Simulation summary

Within rev-vdW-DF2, the step MoBr4* + H* → MoBr3* + HBr* on tetragonal MoSi2(110) terminated by Mo/Si (remark: this method puts whole depositions too far uphill) is found to have an energy change of the surface reaction, each species adsorbed on its own of 1.61 eV.
One impact of a neutral 35 eV Ar atom on F-bearing amorphous Al2O3, rearranged (perpendicular impact 0.1 Å from the topmost atom (F), trajectory 0.07 Å from F at +1.3 Å relative to the top and 0.98 Å from Al at the top, substrate T = 0 K, depth referenced to the highest host atom, negative values above it) was studied in r2SCAN molecular dynamics (remark: one trajectory, not a mean; a learned potential made the glass), where its kinetic energy of the projectile at t = 51.5 fs equals 1.70 eV, its kinetic energy of the projectile at t = 75.9 fs equals 0.96 eV, its kinetic energy of the projectile at t = 149.3 fs equals 0.79 eV, its kinetic energy of the projectile at t = 175.1 fs equals 1.28 eV, its kinetic energy of the projectile at t = 199.8 fs equals 1.27 eV and its kinetic energy of the projectile at t = 251.7 fs equals 1.25 eV.
Within r²SCAN, an In atom (bonded to 5 O at 2.00 to 2.47 Å) in amorphous In-Zn oxide (In:Zn = 5:1) (defect-free, quenched sample 5) (remark: such values missed their lab check, which had only other elements; a learned potential made the glass) is found to have a nuclear quadrupole interaction constant C_Q(¹¹⁵In) of 255 MHz and a quadrupolar asymmetry of 0.64.
Within r²SCAN, a free-standing 0.73 nm thick (001) film of ZrSi2 (Cmcm) (4 atomic layers, 300 K, current along [100]) (remark: not checked against measurements) is found to have a width-normalized ballistic conductance of 3.54 G₀/nm, a conductance per unit cross-section in the ballistic limit of 0.374 ×10¹⁵ S/m², a ratio of ballistic conductance per cross-sectional area to that of the bulk of 1.13 and a ratio of electrical conductivity to that of the bulk for a common constant relaxation time of 0.809.
An O atom (bonded to 3 In and 1 Zn; 3.50 Å from the defect) at interstitial H (charge -1; as H on metal; nearest metals In at 1.8 Å, In at 2.8 Å, Zn at 2.9 Å, Ga at 3.2 Å and In at 3.2 Å) in non-crystalline In–Ga–Zn oxide with [In]:[Ga]:[Zn] = 10:1:1 was studied in LAK on r2SCAN geometries (remark: such values missed their lab check; a learned potential made the glass; usually not the lowest form at this charge; includes a lasting rearrangement of the glass), where its nuclear quadrupole coupling constant C_Q of ¹⁷O equals 2.39 MHz.
Within r²SCAN, Mo_Ga in gallium phosphide (most stable geometry for each charge state) (remark: not checked against measurements) is found to have an acceptor ionization energy (0/-) of 1.14 eV, a pressure coefficient of the (0/-1) charge transition level with respect to the valence band edge of -9 meV/GPa and a d(EC − ET)/dp, 0/-1 level of -11 meV/GPa.
The band of the Si-H stretch of SiH bonded to four Mo (one mode per cell) at the reacting site after the step SiH2Cl* → SiH2* + Cl* (earlier: SiH2Cl2 dissociates at its bond to Cl) on bare molybdenum (110) substrate (slab model with a cell area of 1.1 nm²) was studied in rev-vdW-DF2 (remark: not checked against measurements; the product may have lower forms), where its absolute IR intensity A per cell (E-field perpendicular to the surface) equals 31 km/mol.
thermal ALD of Ir on Ir(111) using IrH(PF3)4 and O2 (doses: 10 Pa for 2 s then 100 Pa for 10 s, with 5 s purges) was studied in a mean-field microkinetic model on optB88-vdW//rev-vdW-DF2 (worse than guessing on published processes) (remark: this model missed its lab check; self-limited growth; not yet steady), where its net growth per cycle (GPC) of Ir at 200 °C equals 3.4 atoms/nm² and its net growth per cycle (GPC) of Ir at 300 °C equals 2.2 atoms/nm².
Within PBEsol on r2SCAN geometries, a PKA on the In sublattice of As2GaIn (CuAu-ordered ZB, knock-on atom with 4 As neighbours, 144-atom box at 0 K, recoil direction [1 0.68 -0.52], 62° off the nearest bond, undeflected path passing 1.3 Å from the As atom 4.7 Å ahead, single 10.9 eV recoil run) (remark: not checked against measurements) is found to have a stored defect energy after relaxation of 4.10 eV.
Within DD-PBE0 on HSE06 geometries, As_Si-Ga_Si in quartz (silica) (P3_221) (charge +1, spin 1/2, about C1 symmetry, nucleus: Si with 4 O at 1.59 to 1.70 Å, 1.7 Å from the atom with the most spin) (remark: HSE06, which gave the structure, may spread the hole too far; the isotropic part lacks core polarization) is found to have a Fermi-contact hyperfine coupling a for silicon-29 of 31.1 MHz and an A_dip(²⁹Si) (A∥ = A_iso + 2A_dip) of -0.68 MHz.
A Cl atom (bonded to 3 Pd of the surface) of the adsorbed product of the step MoCl5 → MoCl4* + Cl* on bare Pd(111) (coverage 0.95 per nm²) was studied in r2SCAN on r2SCAN+rVV10 geometries (remark: may be in another magnetic state; the product may have lower forms), where its ground-state Bader charge of Cl equals -0.38 e, its final-state partial charge on Cl from Bader analysis, including the charge of the core hole equals 0.01 e and its Bader electrons gained by the adsorbate upon core-hole creation (overestimates the charge transfer) equals 0.69.
Within harmonic transition-state theory on RPBE//rev-vdW-DF2, the reaction Ru(dmbd)(CO)3* → Ru(CH3C(CH)C(CH2)CH3)(CO)3* + H* on Ru(0001) precovered with 10.1 H per nm² (1.59 nm² cell, dmbd: 2,3-dimethylbutadiene) (remark: a ligand is bound by another atom than usual; the search may have missed a lower arrangement of the layer; may be too fast, as any rise to the separated fragments isn't counted) is found to have a log10 k_fwd (s⁻¹) at 200 °C of 7.8, a log10 k_fwd (s⁻¹) at 300 °C of 8.8 and a log10 k_fwd (s⁻¹) at 400 °C of 9.5.
Within LAK with a full core hole on r2SCAN geometries, an O atom (neighbours Ga at 1.84 Å (which has 4 O), Zn at 1.98 Å (4 O), Zn at 2.04 Å (4 O), Zn at 2.21 Å (4 O)) in amorphous Ga-Zn mixed oxide with a molar Ga-to-Zn ratio of 1:1 (quenched, defect-free, sample ID 1, 1 eV broadening applied, energy calibrant: measured ZnO peak) (remark: not checked against measurements; a learned potential made the glass) is found to have an O K-edge XAS peak cross-section (1st of 2 peaks) of 1.30 Mb and a X-ray absorption cross-section σ at the 2nd of 2 O K-edge peaks of 0.40 Mb.
ZrO2:Ca (Pca2₁, 6.25% cation-site substitution, 3.12% of O sites vacant for charge balance) ((001) film, in-plane biaxial strain +2%, a single quasi-random Zr30Ca2O62 configuration) was studied in r2SCAN+rVV10 (remark: the polar phase is strongly distorted), where its effective coordination of Ca atoms equals 6.7, its mean bond length of calcium atoms equals 2.385 Å, its effective coordination of Zr atoms equals 6.4, its mean bond length of zirconium atoms equals 2.153 Å, its effective coordination of O atoms equals 3.3 and its mean bond length of oxygen atoms equals 2.160 Å.
Within DD-PBE0 on HSE06 geometries, Be_Ga-Mg_Ga in monoclinic gallium oxide (charge -1, spin 1/2, on the Ga site with 4 O at a mean 1.84 Å and the Ga site with 6 O at a mean 2.00 Å, about C1 symmetry, nucleus: Ga with 4 O at 1.83 to 1.86 Å, 3.53 Å from the atom with the most spin) (remark: the isotropic part lacks core polarization) is found to have an A_iso(⁶⁹Ga) of -11.2 MHz and an anisotropic part (A∥ − a_iso)/2 of the ⁶⁹Ga hyperfine interaction of 0.40 MHz.
Within r2SCAN on HSE06 geometries, Al_Hf-Lu_Hf in monoclinic hafnium oxide (P2_1/c) (charge -1, spin 1/2, about C1 symmetry, nucleus: Hf with 7 O at 2.07 to 2.21 Å, 3.17 Å from the atom with the most spin) (remark: this charge is never the stable one) is found to have a spin density integrated over the atom's Voronoi cell of -0.005 electrons.
Within r2SCAN with a full core hole, an O atom (neighbours In at 2.06 Å (which has 5 O), In at 2.09 Å (6 O), In at 2.15 Å (6 O)) in amorphous In-Zn mixed oxide with a molar In-to-Zn ratio of 2:1 (quenched, defect-free, sample ID 7, 1 eV broadening applied, energy calibrant: measured ZnO peak) (remark: such values missed their lab check; a learned potential made the glass) is found to have an O K-edge onset energy (σ = 0.25 Mb) of 531.36 eV, a normalized first moment of the O K-edge XAS spectrum over 528–548 eV of 538.30 eV, an O K-edge XAS peak position (1st of 4 peaks) of 533.6 eV, an E_peak (O K-edge XAS, 2nd of 4 peaks) of 535.7 eV, an O K-edge XAS peak energy E_peak (3rd of 4) of 541.4 eV and an oxygen K-edge absorption peak energy (4th of 4 peaks) of 544.7 eV.
Within LC-ωPBE-D3(BJ)/SMD//B3LYP-D4, the aqueous SiF3-N(CH3)2 + HF reaction (Si–N cleavage, SiCN cluster model) (3 additional explicit H₂O, etchant at 1 mol L⁻¹, associative reaction path) (remark: this method missed its lab check) is found to have a relative Gibbs energy of the post-reaction complex (25 °C, separated reactants as zero) of -116.8 kJ/mol.
Within optB88-vdW//rev-vdW-DF2, the reaction 4 Ti(CH3)Cl3(g) + NH3(g) → TiN(s) + 3 TiCl4(g) + CH3(g) + 3 CH4(g) (remark: this method missed its lab check, putting depositions too far uphill) is found to have a ΔE_elec of reaction of -3.18 eV, a ΔG at 200 °C with each gas at 1 bar of -3.89 eV, a ΔG at 300 °C with each gas at 1 bar of -4.02 eV and a ΔG at 400 °C with each gas at 1 bar of -4.14 eV.
Within ωB97M-V//ωB97X-D3(BJ), the gas-phase ligand exchange RhCl3 + SiH2I2 → RhCl2I + SiH2ClI (remark: not checked against measurements; a ground state's spin is unsure; a lower saddle may exist) is found to have a H(TS) − H(separated reactants) at 298 K on the triplet (S = 1) surface of -30.5 kJ/mol.
Within HSE06 on r2SCAN geometries, a Ga atom (bonded to 6 O; to 5 O without the defect; 3.95 Å from the defect) at interstitial H (charge -1; as a hydroxyl; nearest metals Ga at 2.5 Å, Ga at 2.5 Å, Ga at 2.5 Å, Zn at 2.6 Å and Ga at 3.2 Å) in amorphous Ga-Zn oxide (Ga:Zn = 5:1) (remark: such values missed their lab check; a learned potential made the glass; metals trap two of the electrons) is found to have a ⁷¹Ga NMR quadrupolar coupling parameter C_Q of -19.9 MHz.
The reaction Al-N + NH3 → Al-NH2 + H-N of one molecule with one Al-N bond in Al3O3N in the amorphous state (at one 1.88 Å bond picked for a low transition state and for a low product, with the attacked Al bonded to 4 O and 1 N, and the leaving N to 4 Al at angles of 89°, 109° and 110° to the bond) was studied in r2SCAN+rVV10 (remark: barely checked against measurements; a learned potential made the glass; other bonds change too; probably about 0.2 eV too low, to judge by coupled cluster on molecules; the search is unsure in glasses with a metal; the attacked bond doesn't fully break), where its TS energy (relative to the isolated molecule and bare glass) equals 1.25 eV.
Within r²SCAN, Ti-alloyed polar Pca2₁ Hf0.25Zr0.75O2 with Ti on 3.12% of cation sites (at zero stress, one Zr24Hf7TiO64 SQS realization, spatially uniform switching, roles of polar and spacer layers exchanged) (remark: not checked against measurements; another path to the same state is lower) is found to have a switching barrier Eb of 63.6 meV per formula unit.
Within DD-r2SCAN, Rh_Mg in magnesium oxide (most stable geometry for each charge state) (remark: the supercell may bias an open shell's anisotropy; not checked against measurements) is found to have a min. slope of formation energy vs. (001) biaxial tensile strain across orientational variants of the defect, charge 0 of -106 meV/%, a biaxial strain coefficient of the defect formation energy ((001) plane, tensile positive), highest value over all orientations, charge state 0 of 23 meV/%, a minimum ∂E_form/∂ε over orientations, uniaxial tension along [110] with lateral relaxation, charge state 0 of -50 meV/% and a rate of change of the formation energy with uniaxial-stress tensile strain along [110], q = 0, highest value over orientations of 11 meV/%.